Calculated properties

DFT-r2SCAN predicts that antiperovskite La3AlN has a 300 K resistivity of 8-nm-wide square nanowires calculated with the r²SCAN functional of 59.1 μΩ cm.
DFT-r2SCAN gives tetragonal Al2 Ir1 Rh1 (space group P4/mmm, No. 123) a 300 K resistivity of 8-nm-wide square nanowires calculated with the r²SCAN functional of 38.1 μΩ cm.
DFT-r2SCAN gives hexagonal In1 N1 Zr2 (space group P63/mmc, No. 194) a 300 K resistivity of 8-nm-wide square nanowires calculated with the r²SCAN functional of 48.5 μΩ cm.
DFT-r2SCAN predicts that orthorhombic Ag1 Pd3 Sc1 (space group Cmmm, No. 65) has a 300 K resistivity of 8-nm-wide square nanowires calculated with the r²SCAN functional of 19.7 μΩ cm.
DFT-r2SCAN gives monoclinic N3 S1 Sc4 (space group C2/m, No. 12) a 300 K resistivity of 8-nm-wide square nanowires calculated with the r²SCAN functional of 42.3 μΩ cm and a ρ_ph(300 K) × density of 77.8 μΩ cm g/cm³.
DFT-r2SCAN gives cubic In3 La1 (space group Pm-3m, No. 221) a 300 K resistivity of 8-nm-wide square nanowires calculated with the r²SCAN functional of 33.0 μΩ cm.
DFT-r2SCAN gives rhombohedral Cd3 Mg3 Sc2 (space group R3m, No. 160) a 300 K resistivity of 8-nm-wide square nanowires calculated with the r²SCAN functional of 33.2 μΩ cm.
DFT-r2SCAN gives tetragonal Bi1 Po1 Th1 (space group P4/nmm, No. 129) a 300 K resistivity of 8-nm-wide square nanowires calculated with the r²SCAN functional of 39.8 μΩ cm.
DFT-r2SCAN predicts that tetragonal Ba1 Ga1 Sn2 Zn1 (space group I4mm, No. 107) has a 300 K resistivity of 8-nm-wide square nanowires calculated with the r²SCAN functional of 23.8 μΩ cm.
DFT-r2SCAN gives tetragonal Li1 Ni2 P2 (space group I4/mmm, No. 139) a 300 K resistivity of 8-nm-wide square nanowires calculated with the r²SCAN functional of 34.0 μΩ cm.
DFT-r2SCAN gives trigonal Rh3 Sc2 Zn1 (space group P-3m1, No. 164) a 300 K resistivity of 8-nm-wide square nanowires calculated with the r²SCAN functional of 26.5 μΩ cm.
DFT-r2SCAN predicts that L10 TiGa (space group P4/mmm) has a 300 K resistivity of 8-nm-wide square nanowires calculated with the r²SCAN functional of 18.3 μΩ cm.
DFT-r2SCAN gives half-Heusler MgCuSb (space group F-43m) a 300 K resistivity of 8-nm-wide square nanowires calculated with the r²SCAN functional of 80.0 μΩ cm.
DFT-r2SCAN gives cubic Al2 Ir1 Li1 (space group Fm-3m, No. 225) a 300 K resistivity of 8-nm-wide square nanowires calculated with the r²SCAN functional of 21.6 μΩ cm.
DFT-r2SCAN predicts that tetragonal Ge1 H1 Nb3 (space group P42/mmc, No. 131) has a 300 K resistivity of 8-nm-wide square nanowires calculated with the r²SCAN functional of 126.8 μΩ cm.
DFT-r2SCAN gives hexagonal zirconium monophosphide (space group P63/mmc, No. 194) a 300 K resistivity of 8-nm-wide square nanowires calculated with the r²SCAN functional of 46.8 μΩ cm.